Formula, Case, Functional, Greatest force pulling the GeBr back [eV/Å], Rise of the GeBr at the greatest force [Å], Angle of its flight from the normal (as the GeBr comes clear) [degrees], Kinetic energy of its lateral motion (as the GeBr comes clear) [eV], Kinetic energy of its rotation and vibration (as the GeBr comes clear) [eV], Kinetic energy of the slab (as the GeBr comes clear) [eV]
initially clean asymmetric-dimer Ge(100)-p(2×2) with HBr added to a coverage of 0.8 × 10¹⁴ cm⁻², "recoil ejection of GeBr from the surface, T = 0 K, supercell area 1.28 nm², one trajectory following a 7.327 eV outward normal recoil of the whole GeBr species, with its Ge atom 2.23 Å deeper than the topmost atom and 3 Ge–Ge bonds to the surface", r2SCAN molecular dynamics, 3.22, 0.970, 31, 0.25, 0.55, 0.40